## Pt diffusion along the Σ3 (111)[1-10] symmetric tilt grain boundary in fcc Cu
r2SCAN results
remark: this method missed its lab check
energy difference between substitutional Pt and the most stable state of Pt there: 0.00 eV
energy difference between the substitutional Pt–vacancy pair on Cu sites and the most stable state of Pt there: 1.12 eV